Computed values

| Compound | Case | Functional | Remark | Solute-induced change in the work of separation per solute atom in the Rice-Wang model, solute staying where cleavage leaves it (negative = embrittling) [eV] | W$_{sep}$(segregated) − W$_{sep}$(clean), as-cleaved solute position [J m-2] |
|---|---|---|---|---|---|
| sodium solute at the Σ9 (114)[1$\bar{1}$0] coincidence-site-lattice symmetric tilt boundary in bcc molybdenum | one impurity atom per 0.84 nm² | r2SCAN meta-GGA | only its sign was checked against measurements | -1.80 | -0.34 |